compound, system, functional, remark, energy along the normal that the reflected Ar lacks to escape [eV], lateral kinetic energy of the reflected Ar (as it comes clear) [eV]
Cl-modified Si(100) (10.2 Cl nm⁻² added to the bare p(2×2) buckled-dimer reconstruction), "one impact of a neutral 15 eV Ar atom, incident along the normal, aimed at a point 0.1 Å from the highest atom, which is Cl, on a line that passes 0.10 Å from Cl 1.0 Å above the top and 1.68 Å from Si at the top, slab at 0 K", r2SCAN molecular dynamics, "not checked against measurements; one trajectory, not a mean", 0.01, 0.02